With transition-state theory on r2SCAN+rVV10, we obtain for the reaction [C6H6N]* + Hf(NMe2)4 → NMe2* + [C6H6N]Hf(NMe2)3 (Hf(NMe2)4 = tetrakis(dimethylamido)hafnium) at a full inhibitor layer of aniline (bound by aniline → C6H6N* + ½ H2; 3.9 per nm²) on pristine Cu(100) (cell footprint 1.01 nm², gas pressure set to 10 Pa) (remark: not checked against measurements; a surface atom is drawn up, over an unknown barrier; an inhibitor lifts off the surface, over an unknown barrier; an unconfirmed saddle; with estimated vibrations) a log10 of the prefactor of the reaction from the adsorbed state in s⁻¹ (250 °C) of 9.9 and a log10 of the rate constant of the reaction from the adsorbed state in s⁻¹ (250 °C) of -11.8. Calculations on the reaction [C6H6N]* + GaCl3 → Cl* + [C6H6N]GaCl2 at a full inhibitor layer of aniline (bound by aniline + OH* → C6H6N* + H2O; 4.5 per nm²) on non-crystalline Al2O3 with 7.2 surface OH groups per square nanometer (cell footprint 1.11 nm², gas pressure set to 10 Pa) with transition-state theory on HSE06-D3(BJ)//r2SCAN+rVV10 (remark: not checked against measurements; an unconfirmed saddle; one patch of a glass that a learned potential made; the slab has a lower form; with estimated vibrations) yield a log10 of the rate constant of the reaction from the adsorbed state in s⁻¹ (250 °C) of -4.2.